Simulation summary

ordered Zr₀.₅Ti₀.₅O₂(100) surface in Pmma, orthorhombic (3.9 Å film) was studied in PBEsol, where its surface energy equals 0.70 J/m2.
Ni₃Sb(100) surface in Pmmn, orthorhombic (8.6 Å film) was studied in LDA (VWN) (remark: doubtful: it includes the strain energy of another functional's geometry), where its surface energy equals 1.66 J/m2.